diamond cubic Si (space group Fd-3m), interstitial Al, charge +2, spin 1/2, about Td symmetry, nucleus: Si with 4 Si at 2.35 to 2.36 Å, 8.18 Å from the atom with the most spin, mean of 12 alike by DD-PBE0 on HSE06 geometries => spin density integrated over the atom's Voronoi cell 0.003 electrons
4H-CSi, arsenic–vacancy defect pair (As(Si)–V(C)), 4H polytype, charge +2, spin 1/2, on the hexagonal site of C and the hexagonal site of Si, about C3v symmetry, nucleus: Si with 4 C at 1.87 to 1.90 Å, 3.15 Å from the atom with the most spin, mean of 3 alike by PBEsol on HSE06 geometries => spin density integrated over the atom's Voronoi cell 0.013 electrons